HfNiBi (#51) | r2SCAN+rVV10 | magnetic moment per atom 0.00 Bohr magnetons per atom